First-principles data

| Crystal | Case | Functional | Remark | Core-level Mo 3d5/2 binding energy (from the Fermi level, calibrated to one measured line) [eV] | Core-level Mo 3d5/2 binding-energy shift (relative to the substrate's own line) [eV] | Initial-state part of the Mo 3d5/2 shift (relative to the substrate's own line) [eV] | Final-state (screening) part of the Mo 3d5/2 shift (relative to the substrate's own line) [eV] |
|---|---|---|---|---|---|---|---|
| clean (110) surface of molybdenum | surface Mo atom (bonded to 10 Mo, and to C of the adsorbate; level with the adsorbate-free surface's top heavy atom; one of 2 alike) beside the adsorbed product of the step ZnEt2 → ZnEt* + Et*, adsorbate coverage of 0.89 per nm² | r²SCAN ΔSCF on r²SCAN+rVV10 geometries | its lab check passed, but had no case like this; the product may have lower forms | 227.75 | -0.15 | -0.01 | -0.14 |